bare W(110), reaction Mo(CO)6 → Mo(CO)5* + CO* at a full inhibitor layer of ethanol (bound by EtOH → C2H5O* + ½ H2; 6.7 per nm²), less one molecule per cell,, 1.48 nm² cell, gas at 10 Pa by transition-state theory on rev-vdW-DF2//r2SCAN+rVV10 (remark: not checked against measurements; from a constrained structure, not a true saddle; other bonds change too; the inhibitors move aside, over an unknown barrier; the reference layer relaxed to a lower form; the top may be a constrained point on the way into the layer; with estimated vibrations) → log10(k_rev/s⁻¹) at 250 °C -18.1